Calculated properties

Q: What does PBEsol on HSE06 geometries give for the complex formed by a S dopant on an O site and a S dopant on an O site in baddeleyite-type HfO₂ (charge +1, spin 1/2, on the O site with 3 Hf at a mean 2.08 Å and the O site with 3 Hf at a mean 2.08 Å, about C1 symmetry, nucleus: Hf with 6 O at 2.04 to 2.25 Å and 1 S at 2.55 Å, 5.09 Å from the atom with the most spin) (remark: this charge is never the stable one; the isotropic part lacks core polarization)?
A: The ¹⁷⁷Hf isotropic hyperfine parameter a_iso is 85.3 MHz and the axial part (A∥ − A_iso)/2 of the ¹⁷⁷Hf hyperfine tensor is 9.72 MHz.

Task: estimate the DD-PBE0 on HSE06 geometries result for a Sb dopant on a Hf site in zircon-type HfSiO₄ (charge 0, spin 1/2, about D2d symmetry, nucleus: Hf with 8 O at 2.11 to 2.26 Å, 6.59 Å from the atom with the most spin, mean of 4 alike) (remark: this charge is never the stable one; the isotropic part lacks core polarization).
Answer: ¹⁷⁷Hf isotropic hyperfine parameter a_iso 3.02 MHz and axial part (A∥ − A_iso)/2 of the ¹⁷⁷Hf hyperfine tensor 0.22 MHz

Task: estimate the PBEsol on HSE06 geometries result for the complex formed by a Si dopant on a Hf site and an O vacancy in ZrHfO₄ [Pc] (polar orthorhombic phase, Hf and Zr in alternate (001) planes, charge +1, spin 1/2, on the O site with 2 Hf and 2 Zr at a mean 2.19 Å, about C1 symmetry, nucleus: Hf with 6 O at 2.02 to 2.28 Å, with the most spin) (remark: hardly checked against measurements for such a metal; this charge is never the stable one; the isotropic part lacks core polarization).
Answer: ¹⁷⁷Hf isotropic hyperfine parameter a_iso 130 MHz and axial part (A∥ − A_iso)/2 of the ¹⁷⁷Hf hyperfine tensor 10.8 MHz